Sm2MgGe2 in P4/mbm was studied in r2SCAN, where its ΔHf equals -0.9 eV per atom.
A La atom occupying a Ba lattice site in BaSb2B2O7 in R32 (in the growth that favours it most) was studied in r2SCAN with HSE06 band edges (remark: further charges may be stable), where its defect formation energy E^f for a mid-gap Fermi level equals 0.95 eV.
Rb2CaPd3F12 in P-1 was studied in r2SCAN shifted to the HSE06 gap, where its refractive index extrapolated to infinite wavelength equals 1.70, its electronic contribution to the dielectric constant equals 2.90, its index of refraction at 589 nm equals 1.80, its Δn(λ → ∞) equals 0.090, its refractive-index anisotropy at 589 nm equals 0.202 and its E_onset (direct absorption, α = 1/μm) equals 2.75 eV.
FeRh4 in C2/m was studied in r2SCAN with spin–orbit coupling, where its orbital moment of Fe with magnetisation in the [−0.56 0 1] direction equals 0.069 μB and its orbital moment μL of Fe for b-axis magnetisation equals 0.057 μB.
Interstitial Hf in HfSnO4 in Cmmm was studied in r2SCAN with HSE06 band edges (remark: further charges may be stable), where its transition level (4+/2+) below Ec equals 1.19 eV.
Within r2SCAN, a-In13S66Te21 is found to have a static dielectric constant of 14.137.
Sr2Zn4AlGe3 in P-4m2 was studied in r2SCAN, where its universal anisotropic index equals 0.06.
Tl3SbS4 in P-1 was studied in HSE06 with spin–orbit coupling, where its σ/τ in the direction of maximum conductivity at zero doping and T = 900 K equals 8.1e-05 ×10¹⁸ per Ω m s, its undoped electrical conductivity over relaxation time along the second principal axis at 900 K equals 6e-05 ×10¹⁸ per Ω m s and its σ3/τ (undoped, 900 K) equals 5.7e-05 ×10¹⁸ per Ω m s.
Within r2SCAN with spin–orbit coupling, hexagonal Gd2O3 is found to have an orbital moment μL of Gd for spins parallel to the a axis of 0.015 μB and an orbital magnetic moment of gadolinium with spins along [122] of 0.015 μB.
Within r2SCAN, BaScO3 in Pm-3m is found to have a quadratic spin-wave dispersion coefficient of 1040 meV Å² and a micromagnetic exchange stiffness of 5.7 pJ/m.
Tl5AuBr8 in I-4 was studied in r2SCAN+rVV10, where its electric field gradient (EFG) Vzz at gold nuclei equals 1.70 ×10²¹ V/m², its Au-site field-gradient asymmetry parameter equals 0.00, its modulus of the gold nuclear quadrupole coupling e²Qq/h equals 22.5 MHz and its highest NQR transition frequency for Au equals 11.3 MHz.
Mg on In's site in Ba3In2O6 in I4/mmm (in the growth that favours it most) was studied in r2SCAN with HSE06 band edges, where its defect formation energy ΔHD,q (q = 0, EF = EV) equals 1.02 eV and its defect formation energy ΔHD,q (q = -1, EF = EV) equals 1.68 eV.
SnN2S2 in C2/m was studied in r2SCAN+rVV10, where its vibrational free energy at 298 K equals 0.0 meV/atom.
CaEuAsCl in R3m was studied in r2SCAN+U, where its quadratic spin-wave dispersion coefficient equals 0.63 meV Å².
NiRh2Ir in I4/mmm was studied in r2SCAN with spin–orbit coupling, where its magnetic anisotropy energy density equals 1.74 MJ/m³ and its MAE equals 0.57 meV per magnetic atom.
Interstitial O in Bi7Ta3O18 in P1 (in the growth that favours it most) was studied in r2SCAN with HSE06 band edges (remark: further charges may be stable), where its defect formation energy E^f for a mid-gap Fermi level equals 0.40 eV.
Within r2SCAN, Cu2BeSiSe4 in I-42m (remark: signs depend on the cell's orientation) is found to have a r41^ion of 0.24 pm/V and a r63^ion of 0.08 pm/V.
Within r2SCAN with spin–orbit coupling, FeCr2Te4 in C2/m is found to have a magnetic anisotropy energy density of 0.45 MJ/m³ and a MAE of 0.16 meV per magnetic atom.
Within r2SCAN, CoPt3 in Imm2 is found to have a Fermi-level DOS projected onto Co 3d orbitals (per eV per Co atom) of 1.02 and a Fermi-level DOS projected onto Pt 5d orbitals (per eV per Pt atom) of 0.85.
Within r2SCAN with HSE06 band edges, a W atom occupying a Ta lattice site in BaTa2O6 in P-31m (in the growth that favours it most) is found to have a defect formation energy E^f for a mid-gap Fermi level of -0.04 eV.
Ce2Pt2Pb in P4/mbm was studied in r2SCAN, where its electric field gradient (EFG) Vzz at platinum nuclei equals 29.6 ×10²¹ V/m², its Pt-site field-gradient asymmetry parameter equals 0.03 and its Pb-site field-gradient asymmetry parameter equals 0.14.
Sn(NH2)2F2 in C2/m (at 300 K) was studied in r2SCAN+rVV10, where its lattice thermal conductivity κL of an individual 100 nm crystallite along the b axis equals 11 W/(m K).
a film of PbF2(110) on Li3NbO4(110) was studied in r2SCAN+rVV10 with HSE06 band edges (remark: this method missed its lab check), where its conduction band offset (film relative to the substrate) equals -0.53 eV.
Within r2SCAN, Tl on InGaAs2(110) is found to have an interfacial energy of 0.45 J/m².